DFT results

Q: What does DFT (PBEsol) give for Ag<sub>2</sub>PdSnF<sub>8</sub> in P-1, No. 2?
A: The Voigt–Reuss–Hill shear modulus is 8.04 GPa, the E<sub>VRH</sub> is 21.93 GPa, the Poisson's ratio (Hill) is 0.364, the longitudinal wave velocity of the polycrystalline aggregate is 2.651 km s⁻¹ and the polycrystalline shear wave velocity is 1.224 km s⁻¹.

Q: What does MACE-MPA-0 (machine-learned potential) give for GaAlNP in Pmc21?
A: The Voigt–Reuss–Hill shear modulus is 43.84 GPa, the E<sub>VRH</sub> is 113.8 GPa, the Poisson's ratio (Hill) is 0.297, the empirically predicted hardness H<sub>V</sub> is 6.620 GPa, the longitudinal wave velocity of the polycrystalline aggregate is 6.319 km s⁻¹ and the polycrystalline shear wave velocity is 3.393 km s⁻¹.

Task: estimate the SevenNet-l3i5 (machine-learned potential) result for MgSn<sub>3</sub>PbSe<sub>5</sub> in Cm, No. 8.
Answer: Voigt–Reuss–Hill shear modulus 20.16 GPa, E<sub>VRH</sub> 52.51 GPa, highest zone-center phonon frequency of the computed cell 192.5 cm^-1, ΔE<sub>mix</sub> vs. C2/m MgPb<sub>4</sub>Se<sub>5</sub> and C2/m MgSn<sub>4</sub>Se<sub>5</sub> 1.289 meV/atom, Poisson's ratio (Hill) 0.302 and longitudinal wave velocity of the polycrystalline aggregate 3.437 km s⁻¹

Task: estimate the PET-OMat-S (machine-learned potential) result for HfNb2WN4 in P-6m2.
Answer: Voigt–Reuss–Hill shear modulus 160.6 GPa, E<sub>VRH</sub> 412.8 GPa, C11 530.2 GPa, C12 220.2 GPa, C13 208.4 GPa and C33 545.6 GPa

Q: What does DFT (r2SCAN) give for Na<sub>2</sub>BeGeCl<sub>6</sub> in R3, No. 146?
A: The Voigt–Reuss–Hill shear modulus is 7.72 GPa, the E<sub>VRH</sub> is 20.16 GPa, the C11 is 31.93 GPa, the C12 is 13.85 GPa, the C13 is 12.20 GPa and the C33 is 20.32 GPa.

Q: What does MACE-MPA-0+D3(BJ) (machine-learned potential) give for ordered Al<sub>0.5</sub>In<sub>0.5</sub>O in I4mm, No. 107?
A: The Voigt–Reuss–Hill shear modulus is 40.21 GPa, the E<sub>VRH</sub> is 106.9 GPa, the ΔE<sub>mix</sub> vs. I4/mmm InO and I4/mmm AlO is -14.02 meV/atom and the Poisson's ratio (Hill) is 0.329.

Task: estimate the PET-OMat-S (machine-learned potential) result for ordered Cd<sub>0.2</sub>Zn<sub>0.8</sub>Se<sub>0.2</sub>Te<sub>0.8</sub> in Imm2, No. 44.
Answer: Voigt–Reuss–Hill shear modulus 19.99 GPa, E<sub>VRH</sub> 51.85 GPa, Poisson's ratio (Hill) 0.297, longitudinal wave velocity of the polycrystalline aggregate 3.575 km s⁻¹, polycrystalline shear wave velocity 1.922 km s⁻¹ and θ<sub>D</sub>^el 206.6 K

Q: What does PET-OMat-S (machine-learned potential) give for SrNi<sub>2</sub>Si in Pmmn, No. 59?
A: The Voigt–Reuss–Hill shear modulus is 23.12 GPa, the E<sub>VRH</sub> is 62.16 GPa, the Poisson's ratio (Hill) is 0.344, the longitudinal wave velocity of the polycrystalline aggregate is 4.325 km s⁻¹, the polycrystalline shear wave velocity is 2.106 km s⁻¹ and the θ<sub>D</sub>^el is 266.0 K.

Task: estimate the PET-OMat-S+D3(BJ) (machine-learned potential) result for perovskite CsCaH3 in Pm-3m.
Answer: Voigt–Reuss–Hill shear modulus 21.40 GPa, E<sub>VRH</sub> 50.10 GPa, C11 55.02 GPa, C12 10.51 GPa, C44 20.84 GPa and Poisson's ratio (Hill) 0.171

Task: estimate the DFT (PBEsol) result for Ca<sub>2</sub>CrNbO<sub>6</sub> in P2<sub>1</sub>/c, No. 14 (remark: not the ground state).
Answer: Voigt–Reuss–Hill shear modulus 98.37 GPa, E<sub>VRH</sub> 250.0 GPa, largest on-site spin moment 2.376 Bohr magnetons, Poisson's ratio (Hill) 0.271, longitudinal wave velocity of the polycrystalline aggregate 8.130 km s⁻¹ and polycrystalline shear wave velocity 4.559 km s⁻¹

Q: What does DFT (r2SCAN) give for RbAgCdSe<sub>2</sub> in I-4m2, No. 119?
A: The Voigt–Reuss–Hill shear modulus is 11.87 GPa, the E<sub>VRH</sub> is 31.13 GPa, the Poisson's ratio (Hill) is 0.312, the longitudinal wave velocity of the polycrystalline aggregate is 2.794 km s⁻¹, the polycrystalline shear wave velocity is 1.461 km s⁻¹ and the θ<sub>D</sub>^el is 160.8 K.

Task: estimate the Stillinger-Weber (force field) result for ordered ZnSe<sub>0.2</sub>Te<sub>0.8</sub> in Cm, No. 8.
Answer: Voigt–Reuss–Hill shear modulus 24.73 GPa, E<sub>VRH</sub> 65.46 GPa, Poisson's ratio (Hill) 0.324, longitudinal wave velocity of the polycrystalline aggregate 4.117 km s⁻¹, polycrystalline shear wave velocity 2.102 km s⁻¹ and θ<sub>D</sub>^el 233.2 K

Q: What does PET-OMAD-S (machine-learned potential) give for Pt<sub>4</sub>Ag<sub>5</sub> in I4/mmm, No. 139?
A: The Voigt–Reuss–Hill shear modulus is 50.57 GPa, the E<sub>VRH</sub> is 137.9 GPa, the C11 is 239.8 GPa, the C12 is 116.0 GPa, the C13 is 146.7 GPa and the C33 is 217.3 GPa.

Q: What does DFT (PBEsol) give for ordered In<sub>0.2</sub>Ga<sub>0.8</sub>As<sub>0.8</sub>Sb<sub>0.2</sub> in Cm, No. 8?
A: The Voigt–Reuss–Hill shear modulus is 36.09 GPa, the E<sub>VRH</sub> is 90.59 GPa, the Poisson's ratio (Hill) is 0.255, the empirically predicted hardness H<sub>V</sub> is 5.450 GPa, the longitudinal wave velocity of the polycrystalline aggregate is 4.487 km s⁻¹ and the polycrystalline shear wave velocity is 2.573 km s⁻¹.

Task: estimate the hybrid DFT (HSE06) result for Ga<sub>2</sub>AlAs<sub>2</sub>Sb in Imm2, No. 44.
Answer: Voigt–Reuss–Hill shear modulus 41.27 GPa, E<sub>VRH</sub> 102.4 GPa, Poisson's ratio (Hill) 0.240, longitudinal wave velocity of the polycrystalline aggregate 4.977 km s⁻¹, polycrystalline shear wave velocity 2.911 km s⁻¹ and θ<sub>D</sub>^el 329.2 K

Q: What does PET-OMat-S (machine-learned potential) give for MnAu2Ga in Fm-3m?
A: The Voigt–Reuss–Hill shear modulus is 13.61 GPa, the E<sub>VRH</sub> is 39.14 GPa, the C11 is 107.8 GPa, the C12 is 104.3 GPa, the C44 is 37.35 GPa and the Poisson's ratio (Hill) is 0.438.

Task: estimate the DFT (PBEsol) result for BaRh3Ge2 in P6/mmm.
Answer: Voigt–Reuss–Hill shear modulus 75.52 GPa, E<sub>VRH</sub> 192.4 GPa, C11 223.5 GPa, C12 67.54 GPa, C13 110.6 GPa and C33 277.6 GPa

Q: What does SevenNet-0 (machine-learned potential) give for OsRu<sub>8</sub>As<sub>6</sub> in R-3, No. 148?
A: The Voigt–Reuss–Hill shear modulus is 21.54 GPa, the E<sub>VRH</sub> is 62.13 GPa, the highest zone-center phonon frequency of the computed cell is 224.4 cm^-1, the ΔE<sub>mix</sub> vs. P-3m1 Ru<sub>3</sub>As<sub>2</sub> and P-3m1 Os<sub>3</sub>As<sub>2</sub> is -4.953 meV/atom, the Poisson's ratio (Hill) is 0.442 and the longitudinal wave velocity of the polycrystalline aggregate is 4.530 km s⁻¹.

Q: What does PET-OMAD-S (machine-learned potential) give for Ta<sub>3</sub>Ir<sub>2</sub>PdGaAlIn in Pm, No. 6?
A: The Voigt–Reuss–Hill shear modulus is 86.24 GPa, the E<sub>VRH</sub> is 227.0 GPa, the highest zone-center phonon frequency of the computed cell is 331.4 cm^-1, the ΔE<sub>mix</sub> vs. Amm2 Ta<sub>3</sub>Ir<sub>2</sub>PdGaAl<sub>2</sub> and Amm2 Ta<sub>3</sub>Ir<sub>2</sub>PdGaIn<sub>2</sub> is 3.272 meV/atom, the Poisson's ratio (Hill) is 0.316 and the longitudinal wave velocity of the polycrystalline aggregate is 4.710 km s⁻¹.

Task: estimate the PET-MAD-S 1.6+D3(BJ) (machine-learned potential) result for LaGaTeS in Pm, No. 6.
Answer: Voigt–Reuss–Hill shear modulus 23.60 GPa, E<sub>VRH</sub> 60.56 GPa, highest zone-center phonon frequency of the computed cell 259.1 cm^-1, Poisson's ratio (Hill) 0.283, longitudinal wave velocity of the polycrystalline aggregate 3.664 km s⁻¹ and polycrystalline shear wave velocity 2.015 km s⁻¹

Q: What does PET-OMat-S (machine-learned potential) give for ordered Fe<sub>3</sub>Al<sub>0.5</sub>Ga<sub>0.5</sub>Si<sub>2</sub> in P6/mmm, No. 191?
A: The Voigt–Reuss–Hill shear modulus is 100.3 GPa, the E<sub>VRH</sub> is 252.1 GPa, the C11 is 347.7 GPa, the C12 is 132.8 GPa, the C13 is 69.48 GPa and the C33 is 325.6 GPa.

Q: What does PET-OMat-S (machine-learned potential) give for Pd<sub>2</sub>P in Fm-3m, No. 225?
A: The Voigt–Reuss–Hill shear modulus is 23.62 GPa, the E<sub>VRH</sub> is 67.39 GPa, the C11 is 167.3 GPa, the C12 is 145.4 GPa, the C44 is 39.28 GPa and the Poisson's ratio (Hill) is 0.426.

Task: estimate the PET-OMat-S (machine-learned potential) result for Mn<sub>3</sub>CoSi in P2<sub>1</sub>3, No. 198.
Answer: Voigt–Reuss–Hill shear modulus 83.39 GPa, E<sub>VRH</sub> 214.6 GPa, C11 275.2 GPa, C12 113.5 GPa, C44 85.10 GPa and Poisson's ratio (Hill) 0.286

Task: estimate the EAM (force field) result for ZrAgAl in I4mm, No. 107.
Answer: Voigt–Reuss–Hill shear modulus 16.63 GPa, E<sub>VRH</sub> 46.74 GPa, C11 109.8 GPa, C12 65.77 GPa, C13 79.57 GPa and C33 81.36 GPa